Simulation summary

Calculations on BaSrAs [R-3m, #166] with vdW-DF-cx yield a net magnetic moment of 0.0 μB per atom.
With DFT (r2SCAN), we obtain for Ta₄NbC₅ [I4/m, #87] a net magnetic moment of 0.0 μB per atom.
With DFT (r2SCAN), we obtain for CoBe4Si [P-6m2] a net magnetic moment of 0.0 μB per atom.
Calculations on Ni3Be2 [R-3m] with DFT (PBEsol) yield a net magnetic moment of 0.0 μB per atom.
Calculations on YSbSi2As8Te6 [P3] with r²SCAN+rVV10 yield a net magnetic moment of 0.0 μB per atom.
With r²SCAN+rVV10, we obtain for ullmannite-type IrSbSe [P2₁3, #198] a net magnetic moment of 0.0 μB per atom.
With DFT (r2SCAN), we obtain for Fr₃WAsSe₃ [Pnma, #62] a net magnetic moment of 0.0 μB per atom.
With DFT (r2SCAN), we obtain for BaLuHO2 [P212121] a net magnetic moment of 0.0 μB per atom.
With DFT (r2SCAN), we obtain for V2Mo2O7 [P-1] a net magnetic moment of 0.4 μB per atom.
With DFT (r2SCAN), we obtain for NiIn2 [I4/mcm] a net magnetic moment of 0.0 μB per atom.
Calculations on Sc2TaNbSi4O16 [P-4m2] with DFT (r2SCAN) yield a net magnetic moment of 0.0 μB per atom.
With r²SCAN+rVV10, we obtain for Li₄MgIn₂GeTe₄Se₄ [P-42m, #111] a net magnetic moment of 0.0 μB per atom.
With DFT (r2SCAN), we obtain for Co₃Ga₄ [I-4m2, #119] a net magnetic moment of 0.0 μB per atom.
With DFT (r2SCAN), we obtain for NaTa₇Nb₂C₉ [P1, #1] a net magnetic moment of 0.0 μB per atom.
With DFT (PBEsol), we obtain for Rh₃InPb₂ [Cmmm, #65] a net magnetic moment of 0.0 μB per atom.
With HSEsol, we obtain for K₅Pb₃CuI₁₂ [Pm, #6] a net magnetic moment of 0.0 μB per atom.
Calculations on Na3Ru4O12 [R-3] with DFT (r2SCAN) yield a net magnetic moment of 0.0 μB per atom.
With r²SCAN+rVV10, we obtain for Cs₃Li₂AlAs₂Te [Cmme, #67] a net magnetic moment of 0.0 μB per atom.
With DFT (r2SCAN), we obtain for Mg2Zn [P-3] a net magnetic moment of 0.0 μB per atom.
Calculations on Ag₈Ir₈O₂₇ [P-4m2, #115] with DFT (r2SCAN) (remark: the magnetic order is undecided) yield a net magnetic moment of 0.0 μB per atom.
Calculations on NaHfBO₄ [Pnma, #62] with hybrid DFT (HSE06) yield a net magnetic moment of 0.0 μB per atom.
With HSEsol, we obtain for chalcopyrite MgSiSb₂ a net magnetic moment of 0.0 μB per atom.
With r²SCAN+rVV10, we obtain for Li2AgSb [F-43m] a net magnetic moment of 0.0 μB per atom.
With DFT (PBEsol), we obtain for Zr₄W₃Re₅ [R-3m, #166] a net magnetic moment of 0.0 μB per atom.
Calculations on VSi2 [Cmcm] with DFT (PBEsol) yield a net magnetic moment of 0.0 μB per atom.
With r²SCAN+rVV10, we obtain for CsTh₂Ga₅ [R-3m, #166] a net magnetic moment of 0.0 μB per atom.
Calculations on BiSbSe₂S₂ [Cmc2₁, #36] with vdW-DF-cx yield a net magnetic moment of 0.0 μB per atom.
With r²SCAN+rVV10, we obtain for NaNdCoSi [P4/nmm, #129] (remark: 4f moments left out) a net magnetic moment of 0.0 μB per atom.
Calculations on Ti₆RhGa [P4/mmm, #123] with DFT (r2SCAN) yield a net magnetic moment of 0.8 μB per atom.
With r²SCAN+rVV10, we obtain for tetragonal SrTiO₃ [I4/mcm, #140] a net magnetic moment of 0.0 μB per atom.
With HSE06+D3, we obtain for K2MgZnAs2 [P-4m2] a net magnetic moment of 0.0 μB per atom.
Calculations on MgNb8C6As4 [P2/m] with DFT (r2SCAN) yield a net magnetic moment of 0.0 μB per atom.